First-principles data

Formula & Case & Functional & Remark & Result \\
\hline
a-SiO2 with a surface OH coverage of 4.1 per nm² & reaction Ru(tmm)(CO)3 → Ru(tmm)(CO)2* + CO (Ru(tmm)(CO)3 = tricarbonyl(trimethylenemethane)ruthenium) at a full inhibitor layer of HCOOH (bound by HCOOH + OH* → CHO2* + H2O; 4.1 per nm²), 1.45 nm² periodic slab model & r2SCAN+rVV10 & not checked against measurements; one patch of a glass that a learned potential made; the slab has a lower form & energy of the adsorbed products relative to the separated reactants 1.18 eV \\
the reaction SiHI* → SiI* + H* on Mo(321) & - & r2SCAN+rVV10//rev-vdW-DF2 & not checked against measurements & ΔE_rxn (species adsorbed separately) -0.50 eV \\
a-HfO2 with a surface OH coverage of 6.7 per nm² & reaction O-[C3H9Si]* + Hf(NMe2)4 → O-Hf(NMe2)3* + [C3H9Si]NMe2 (Hf(NMe2)4 = tetrakis(dimethylamido)hafnium) at a full inhibitor layer of (dimethylamino)trimethylsilane (bound by SiMe3(NMe2) + H* → SiC3H9* + C2H7N; 2.5 per nm²), less one molecule per cell,, 1.19 nm² periodic slab model & ωB97M-V//r2SCAN+rVV10 & not checked against measurements; one patch of a glass that a learned potential made; other bonds change too & energy of the adsorbed products relative to the separated reactants -1.83 eV; reaction energy to the fully separated products, referenced to the separated reactants -0.65 eV \\
reaction NH2* + O* → NH* + OH* on Al-terminated Al3Ta(110) & - & rev-vdW-DF2 & not checked against measurements & ΔE_rxn (species adsorbed separately) 0.39 eV \\
CH3CH2CH3* → CH3CHCH3* + H* on the Si-terminated C54-TiSi2(111) surface & - & optB88-vdW//rev-vdW-DF2 & not checked against measurements & ΔE_rxn (species adsorbed separately) 0.19 eV \\
the reaction SiOCH(CH2N(CH3)2)(CH3)* → dmap* + Si* on Ni(111) & dmap: 1-dimethylamino-2-propoxide & rev-vdW-DF2 & not checked against measurements & ΔE_rxn (species adsorbed separately) 0.44 eV \\
clean ruthenium (0001) surface & reaction Hf(OtBu)4 → C16H35HfO4* + H* (by C-H scission; Hf(OtBu)4 = tetrakis(tert-butoxo)hafnium) at a full inhibitor layer of trimethoxy(propyl)silane (bound by Si(nPr)(OMe)3 → SiC6H15O3* + ½ H2; 1.9 per nm²), 1.57 nm² periodic slab model & r2SCAN+rVV10 & not checked against measurements; the inhibitors move aside, over an unknown barrier & energy of the adsorbed products relative to the separated reactants -0.29 eV \\
dissociation of Ta(NH)Cl* into Ta(NH)* and Cl* on N-terminated ε-TaN(10-11) & - & RPBE//rev-vdW-DF2 & this method puts whole depositions too far uphill & ΔE_rxn (species adsorbed separately) 0.56 eV \\
decomposition SiH3I* → SiH2I* + H* over Ni-terminated δ-Ni2Si(100), indexed with b < a < c & - & r2SCAN+rVV10//rev-vdW-DF2 & not checked against measurements; a pose with a barely broken bond is lower & ΔE_rxn (species adsorbed separately) -0.39 eV \\
HCOOH* → HCO* + OH* on CO-precovered Rh(111) (6.0 CO/nm²) & periodic surface cell of 1.01 square nanometres & r2SCAN+rVV10//rev-vdW-DF2 & not checked against measurements; the slab's lower magnetic state isn't used & ΔE_rxn (species adsorbed separately) -0.01 eV \\
the reaction CH3OH* + Cl* → CH3O* + HCl* on Ir(111) & - & optB88-vdW//rev-vdW-DF2 & not checked against measurements & ΔE_rxn (species adsorbed separately) 1.28 eV \\
clean tungsten (110) surface & reaction SiMe2(nOct)(NMe2) → SiC11H26N* + CH3* (SiMe2(nOct)(NMe2) = (dimethylamino)dimethyl(octyl)silane), 1.48 nm² periodic slab model & rev-vdW-DF2//r2SCAN+rVV10 & not checked against measurements & annealed-surface reaction energy, separated reactants to adsorbed products -2.92 eV \\